Computed values

At the CCSD(T) (PySCF, jul-cc-pV(D+d)Z) level, the insertion AlCl + H3CH2Si–NHSiH3 → H3CH2Si–AlCl–NHSiH3 shows a binding energy Eb of the complex of 26.74 kJ/mol, an energy of the insertion transition state relative to the free reactants of 77.61 kJ/mol and an energy change of the reaction of -98.26 kJ/mol. According to OrbMol (a learned potential, on PBE0 structures), the insertion of SiF2 into the H3Si–I bond has a binding energy Eb of the complex of 14.30 kJ/mol, an energy of the insertion transition state relative to the free reactants of 59.23 kJ/mol and an energy change of the reaction of -114.96 kJ/mol. At the CCSD(T) at the basis limit level, the insertion of GaH into H3Si-OH shows a binding energy Eb of the complex of 20.10 kJ/mol, an energy of the insertion transition state relative to the free reactants of 64.95 kJ/mol and an energy change of the reaction of -56.93 kJ/mol. At the r2SCAN (Psi4) level, the insertion of SiF2 into the H3Si–F bond shows a binding energy Eb of the complex of 14.32 kJ/mol, an energy of the insertion transition state relative to the free reactants of 34.20 kJ/mol and an energy change of the reaction of -176.47 kJ/mol. According to CCSD(T) at the basis limit, the insertion of Al(SiH3) into the H3Si–Cl bond has a binding energy Eb of the complex of 15.49 kJ/mol, an energy of the insertion transition state relative to the free reactants of 23.68 kJ/mol and an energy change of the reaction of -196.93 kJ/mol. According to ωB97M-V (Psi4, def2-TZVPD), the insertion SiH(SiH3) + H3Si–PH2 → H3Si–SiH(SiH3)–PH2 has a binding energy Eb of the complex of 110.51 kJ/mol, an energy of the insertion transition state relative to the free reactants of -23.30 kJ/mol and an energy change of the reaction of -225.31 kJ/mol. According to CCSD(T) at the basis limit, the insertion AlH + H3Si–NHSiH3 → H3Si–AlH–NHSiH3 has a binding energy Eb of the complex of 41.79 kJ/mol, an energy of the insertion transition state relative to the free reactants of 38.13 kJ/mol and an energy change of the reaction of -168.43 kJ/mol. At the CCSD(T) at the basis limit level, the insertion of AlCl into the H3SiH2Si–Cl bond shows a binding energy Eb of the complex of 13.97 kJ/mol, an energy of the insertion transition state relative to the free reactants of 56.04 kJ/mol and an energy change of the reaction of -146.34 kJ/mol. At the CCSD(T) at the basis limit level, the insertion Al(SiH3) + H3Si–OCH3 → H3Si–Al(SiH3)–OCH3 shows a binding energy Eb of the complex of 45.39 kJ/mol, an energy of the insertion transition state relative to the free reactants of -15.86 kJ/mol and an energy change of the reaction of -172.88 kJ/mol. According to MP2 (PySCF), the insertion SiHF + H3Si–PH2 → H3Si–SiHF–PH2 has a binding energy Eb of the complex of 54.60 kJ/mol and an energy of the insertion transition state relative to the free reactants of 2.10 kJ/mol. At the OrbMol (a learned potential, on PBE0 structures) level, the insertion N(NH2) + ClH2Si–AsH2 → ClH2Si–N(NH2)–AsH2 shows a binding energy Eb of the complex of 26.47 kJ/mol, an energy of the insertion transition state relative to the free reactants of -16.69 kJ/mol and an energy change of the reaction of -209.59 kJ/mol. According to OrbMol (a learned potential, on PBE0 structures), the insertion CF(OH) + H3Si–NH2 → H3Si–CF(OH)–NH2 has a binding energy Eb of the complex of -63.82 kJ/mol, an energy of the insertion transition state relative to the free reactants of 52.82 kJ/mol and an energy change of the reaction of -121.40 kJ/mol. According to OrbMol (a learned potential, on PBE0 structures), the insertion Al(SH) + H3Ge–NHSiH3 → H3Ge–Al(SH)–NHSiH3 has a binding energy Eb of the complex of 43.63 kJ/mol, an energy of the insertion transition state relative to the free reactants of 23.77 kJ/mol and an energy change of the reaction of -196.34 kJ/mol. At the MP2 (Psi4, basis: jun-cc-pV(Q+d)Z) level, the insertion of Al(CH3) into the H3SiH2Si–F bond shows a binding energy Eb of the complex of 9.43 kJ/mol, an energy of the insertion transition state relative to the free reactants of 5.82 kJ/mol and an energy change of the reaction of -200.70 kJ/mol. According to MP2 (PySCF), the insertion N(NH2) + H3Ge–PH2 → H3Ge–N(NH2)–PH2 has a binding energy Eb of the complex of 18.65 kJ/mol, an energy of the insertion transition state relative to the free reactants of -18.34 kJ/mol and an energy change of the reaction of -194.79 kJ/mol. At the ωB97M-V (PySCF, def2-TZVPD) level, the insertion of CF2 into the H3Si–Cl bond shows a binding energy Eb of the complex of 6.12 kJ/mol, an energy of the insertion transition state relative to the free reactants of 49.76 kJ/mol and an energy change of the reaction of -85.57 kJ/mol.